Crystal; Symmetry; Theory; Remark; Energy of mixing from TiNbN2 and TiNbC2 in the P4/mmm structure [meV/atom]
TiNbCN; I-4m2; MS2; doubtful: it includes the strain energy of another functional's geometry; -33.06